* surface reaction Ru(CH2CHCHCH2)_ads → Ru(CH2CHCHCH)_ads + H_ads on single-crystal Ru(10-11): harmonic transition-state theory on optB88-vdW//rev-vdW-DF2 (remark: the same calculation in rev-vdW-DF2 missed its lab check on barriers) log10 of the forward rate constant in s⁻¹ at 200 °C 9.2, log10 of the forward rate constant in s⁻¹ at 300 °C 9.8, log10 of the forward rate constant in s⁻¹ at 400 °C 10.2, log10 of the reverse reaction rate per site in s⁻¹ at unit coverages and 300 °C 7.3